DFT results

At the r²SCAN level, rhombohedral Mo5Ta3 in R-3m shows a C11 of 376 GPa, a C12 of 176 GPa, a C13 of 196 GPa, a C33 of 360 GPa, a C44 of 119 GPa and a C14 of 27.6 GPa.
According to r²SCAN, monoclinic Ba2O6PrRu in C2/m has a cell volume per atom of 15.6 Å^3/atom.
At the r2SCAN+rVV10 level, monoclinic C10H10N6O in C2/c shows a N 2p PDOS per atom integrated over occupied states of 3.4 and a band center ε_2p − E_VBM of occupied N states of -4.55 eV.
According to r2SCAN+rVV10, triclinic C11H11BF2O3S in P-1 has a ratio of bulk to shear moduli (K/G) of 2.76, a v_l of 3.40 km s⁻¹, a shear wave velocity of 1.68 km s⁻¹, an average acoustic velocity of 1.89 km s⁻¹, a θ_D of 264 K and a minimum lattice thermal conductivity κ_min of 0.83 W/m-K.